Within harmonic transition-state theory on rev-vdW-DF2, the reaction MoBr* + H* → Mo* + HBr* on Mo(321) (remark: this method missed its lab check on barriers; no saddle, and the path may rise further) is found to have a log10 of the forward rate constant in s⁻¹ at 200 °C, per site at unit coverages of -15.1, a log10 of the forward rate constant in s⁻¹ at 300 °C, per site at unit coverages of -10.0 and a log10 of the forward rate constant in s⁻¹ at 400 °C, per site at unit coverages of -6.4.
the reaction Ir(MeCp)(cod)* + H* → Ir(cod)* + MeCpH* on Ir(111) (MeCpH: 1-methylcyclopentadiene, cod: 1,5-cyclooctadiene) was studied in harmonic transition-state theory on RPBE//rev-vdW-DF2 (remark: the saddle is only one stage's, and another may be higher; DFT didn't follow the whole path), where its log10 of the forward rate constant in s⁻¹ at 200 °C, per site at unit coverages equals 2.9, its log10 of the forward rate constant in s⁻¹ at 300 °C, per site at unit coverages equals 4.5, its log10 of the forward rate constant in s⁻¹ at 400 °C, per site at unit coverages equals 5.7 and its log10 of the reverse rate constant in s⁻¹ at 300 °C, per site at unit coverages equals -8.5.
the dissociation of adsorbed SiHF3 into adsorbed SiF3 and H on the Si/Ti-terminated Ti5Si3(0001) surface was studied in harmonic transition-state theory on rev-vdW-DF2 (remark: this method missed its lab check on barriers; the program warned about an electronic state; the barrier may be too low, as DFT didn't follow the whole path; it probably has a faster way to split), where its log10 of the rate constant of the forward reaction in s⁻¹ at 200 °C equals 10.5, its log10 of the rate constant of the forward reaction in s⁻¹ at 300 °C equals 11.0, its log10 of the rate constant of the forward reaction in s⁻¹ at 400 °C equals 11.4, its log10 of the reverse rate constant in s⁻¹ at 300 °C, per site at unit coverages equals 1.3 and its log10 of the reactive sticking coefficient at 300 °C equals 0.0.
the decomposition of surface-bound CH3NC to surface-bound CH2NC and hydrogen adatom on Ru(0001) was studied in harmonic transition-state theory on r2SCAN+rVV10//rev-vdW-DF2 (remark: the same calculation in rev-vdW-DF2 missed its lab check on barriers), where its log10 of the rate constant of the forward reaction in s⁻¹ at 200 °C equals 6.1, its log10 of the rate constant of the forward reaction in s⁻¹ at 300 °C equals 7.2, its log10 of the rate constant of the forward reaction in s⁻¹ at 400 °C equals 8.0 and its log10 of the reverse rate constant in s⁻¹ at 300 °C, per site at unit coverages equals 6.5.
Within harmonic transition-state theory on r2SCAN+rVV10//rev-vdW-DF2, the reaction Co(CO)(NO)* → Co(NO)* + CO* on Co/Si-terminated CoSi(100) precovered with 15.4 Si per nm² (1.17 nm² cell) (remark: the same calculation in rev-vdW-DF2 missed its lab check on clean surfaces' barriers; the surface itself rearranges; the layer rearranges into a higher form than its reference, and a lower one may exist; the slab's lower magnetic state isn't used) is found to have a log10 of the rate constant of the forward reaction in s⁻¹ at 200 °C of 0.2, a log10 of the rate constant of the forward reaction in s⁻¹ at 300 °C of 2.9 and a log10 of the rate constant of the forward reaction in s⁻¹ at 400 °C of 4.8.
Within harmonic transition-state theory on RPBE//rev-vdW-DF2, the reaction Al(C2H5)2(dmap)* → Al(C2H5)(dmap)* + C2H5* on Al-terminated θ-CuAl2(001) (dmap: 1-dimethylamino-2-propoxide) (remark: the barrier may be far too high, as the path may not begin at the reactant's lowest pose) is found to have a log10 of the rate constant of the forward reaction in s⁻¹ at 200 °C of 4.2, a log10 of the rate constant of the forward reaction in s⁻¹ at 300 °C of 5.7, a log10 of the rate constant of the forward reaction in s⁻¹ at 400 °C of 6.8, a log10 of the reverse rate constant in s⁻¹ at 300 °C, per site at unit coverages of 0.2 and a log10 of the reactive sticking coefficient at 300 °C of -12.5.
Within harmonic transition-state theory on rev-vdW-DF2, *SiBr2CH3 → *CH3 + *SiBr2 on the Si-terminated (111) facet of C54-TiSi2 (remark: this method missed its lab check on barriers) is found to have a log10 of the rate constant of the forward reaction in s⁻¹ at 200 °C of 3.1, a log10 of the rate constant of the forward reaction in s⁻¹ at 300 °C of 4.8, a log10 of the rate constant of the forward reaction in s⁻¹ at 400 °C of 6.0 and a log10 of the reverse rate constant in s⁻¹ at 300 °C, per site at unit coverages of 7.6.
CH3N(C)CH2CCH2* + O* -> CH3N(C)CH2CCH* + OH* on Ni (111) was studied in harmonic transition-state theory on RPBE//rev-vdW-DF2, where its log10 of the forward rate constant in s⁻¹ at 200 °C, per site at unit coverages equals 4.3, its log10 of the forward rate constant in s⁻¹ at 300 °C, per site at unit coverages equals 5.9, its log10 of the forward rate constant in s⁻¹ at 400 °C, per site at unit coverages equals 7.0 and its log10 of the reverse rate constant in s⁻¹ at 300 °C, per site at unit coverages equals 1.3.
Within harmonic transition-state theory on optB88-vdW//rev-vdW-DF2, the reaction Si2H6* + I* → SiH3SiH2* + HI* on Si-terminated TaSi2(10-12) precovered with 6.5 I per nm² (cell cross-section 1.53 nm^2) (remark: the same calculation in rev-vdW-DF2 missed its lab check on clean surfaces' barriers; the surface itself rearranges; an adsorbed state may be short-lived; the barrier may be too high, as the path starts above the reactants' lowest state; the layer rearranges into a higher form than its reference, and a lower one may exist; the search may have missed a lower arrangement of the layer; only an estimate, as no saddle converged) is found to have a log10 of the forward rate constant in s⁻¹ at 200 °C, per site at unit coverages of -19.9, a log10 of the forward rate constant in s⁻¹ at 300 °C, per site at unit coverages of -14.7, a log10 of the forward rate constant in s⁻¹ at 400 °C, per site at unit coverages of -11.0 and a log10 of the reverse rate constant in s⁻¹ at 300 °C, per site at unit coverages of -7.1.
Within harmonic transition-state theory on optB88-vdW//rev-vdW-DF2, the reaction Mo((CH3)3CN)(N(CH3)2)* → Mo(N(CH3)2)* + (CH3)3CN* on Mo/N-terminated β-Mo2N(001) (remark: the same calculation in rev-vdW-DF2 missed its lab check on barriers; the program warned about an electronic state; a much lower path may exist; an earlier saddle may be higher) is found to have a log10 of the rate constant of the forward reaction in s⁻¹ at 200 °C of -3.4, a log10 of the rate constant of the forward reaction in s⁻¹ at 300 °C of -0.5 and a log10 of the rate constant of the forward reaction in s⁻¹ at 400 °C of 1.5.
the surface reaction cyclo[BBB](ads) → BBB(ads) on Rh(211) was studied in harmonic transition-state theory on r2SCAN+rVV10//rev-vdW-DF2 (remark: the same calculation in rev-vdW-DF2 missed its lab check on barriers; the saddle has no imaginary mode on a rigid slab; the barrier may be too low, as DFT didn't follow the whole path; the slab's lower magnetic state isn't used), where its log10 of the rate constant of the forward reaction in s⁻¹ at 200 °C equals 12.2, its log10 of the rate constant of the forward reaction in s⁻¹ at 300 °C equals 12.3 and its log10 of the rate constant of the forward reaction in s⁻¹ at 400 °C equals 12.4.
Within harmonic transition-state theory on rev-vdW-DF2, the decomposition of surface-bound CCCC to 2 surface-bound C2 fragments on aluminum/cobalt-terminated CoAl(110) (remark: this method missed its lab check on barriers) is found to have a log10 of the rate constant of the forward reaction in s⁻¹ at 200 °C of -3.8, a log10 of the rate constant of the forward reaction in s⁻¹ at 300 °C of -0.9 and a log10 of the rate constant of the forward reaction in s⁻¹ at 400 °C of 1.2.
Within harmonic transition-state theory on r2SCAN+rVV10//rev-vdW-DF2, the reaction N2H4* → NH2NH* + H* on N/Ti-terminated TiN(100) (remark: the same calculation in rev-vdW-DF2 missed its lab check on barriers) is found to have a log10 of the rate constant of the forward reaction in s⁻¹ at 200 °C of 6.7, a log10 of the rate constant of the forward reaction in s⁻¹ at 300 °C of 7.7, a log10 of the rate constant of the forward reaction in s⁻¹ at 400 °C of 8.4, a log10 of the reverse rate constant in s⁻¹ at 300 °C, per site at unit coverages of 7.2 and a log10 of the reactive sticking coefficient at 300 °C of -0.1.
Within harmonic transition-state theory on RPBE//rev-vdW-DF2, the reaction Ti(N(CH3)2)2Cl2* + AlCl3* → Ti(N(CH3)2)2Cl* + AlCl4* on Al-terminated Al3Ti(110) (remark: further bonds break past the saddle) is found to have a log10 of the forward rate constant in s⁻¹ at 200 °C, per site at unit coverages of 4.9, a log10 of the forward rate constant in s⁻¹ at 300 °C, per site at unit coverages of 6.4, a log10 of the forward rate constant in s⁻¹ at 400 °C, per site at unit coverages of 7.4 and a log10 of the reverse rate constant in s⁻¹ at 300 °C, per site at unit coverages of 7.8.
the reaction Co(Me-amd)2* → Co(CH3NC(CH3)NCH2)(Me-amd)* + H* on Co(0001) (Me-amd: N,N'-dimethylacetamidinate) was studied in harmonic transition-state theory on rev-vdW-DF2 (remark: this method missed its lab check on barriers), where its log10 of the rate constant of the forward reaction in s⁻¹ at 200 °C equals 7.4, its log10 of the rate constant of the forward reaction in s⁻¹ at 300 °C equals 8.3, its log10 of the rate constant of the forward reaction in s⁻¹ at 400 °C equals 9.0, its log10 of the reverse rate constant in s⁻¹ at 300 °C, per site at unit coverages equals 7.0 and its log10 of the reactive sticking coefficient at 300 °C equals 0.0.
the Ta(CH3O)(NH)*-to-Ta(CH3OH)N* step on an ε-TaN(10-11) slab terminated by N atoms was studied in harmonic transition-state theory on r2SCAN+rVV10//rev-vdW-DF2 (remark: the same calculation in rev-vdW-DF2 missed its lab check on barriers), where its log10 of the rate constant of the forward reaction in s⁻¹ at 200 °C equals -8.8, its log10 of the rate constant of the forward reaction in s⁻¹ at 300 °C equals -5.1, its log10 of the rate constant of the forward reaction in s⁻¹ at 400 °C equals -2.5 and its log₁₀ of the backward rate constant k_b (s⁻¹) at 300 °C equals 7.3.